Compound	Case	Theory	Remark	EB(Ru 3d5/2) (EF = 0, calibrated to one experimental line) [eV]	Ru 3d5/2 binding energy shift relative to the substrate peak [eV]
0.25 ML O(hcp)/Ru(0001)-(2×2)	surface Ru atom (bonded to O and 9 Ru, and to Mo of the adsorbate; 1.2 Å below the adsorbate-free surface's top heavy atom; one of 2 alike) beside reacted Mo(C6H6)2 (split into C6H6Mo (on O and Ru) and C6H6 (with no bond to the surface)), coverage 0.99 per nm²	RPBE ΔSCF on r2SCAN+rVV10 geometries	its lab check passed, but had no case like this; other products may be lower	280.07	0.08